orthorhombic Sn6Fe3Mo3Zr (space group No. 35) was studied in rSCAN (remark: doubtful: it includes the strain energy of another functional's geometry), where its formation energy from the elements equals -0.04 eV per atom.
tetragonal InScLi2O4 (space group No. 119) was studied in GGA-PBEsol, where its formation energy from the elements equals -2.40 eV per atom.
Within PW91, hexagonal ordered In0.5Al0.5N (space group No. 187) (remark: doubtful: it includes the strain energy of another functional's geometry) is found to have a formation energy from the elements of -0.43 eV per atom.
Within GGA-PBE, Y2ScAlN4 (space group R3m) (remark: doubtful: it includes the strain energy of another functional's geometry) is found to have a formation energy from the elements of -1.54 eV per atom.
monoclinic BiIn2Au3 (space group No. 12) was studied in PET-OMat-S (machine-learned potential), where its formation energy from the elements equals -0.04 eV per atom.
hexagonal ordered Sn0.5Ge0.5 (space group No. 186) was studied in GGA-PBEsol, where its formation energy from the elements equals 0.04 eV per atom.
rhombohedral ordered Hf0.2Zr0.8O2 (space group No. 166) was studied in GGA-PBEsol, where its formation energy from the elements equals -3.48 eV per atom.
Within SCAN, KLaTiO4 (space group P4/nmm) (remark: doubtful: it includes the strain energy of another functional's geometry) is found to have a formation energy from the elements of -3.36 eV per atom.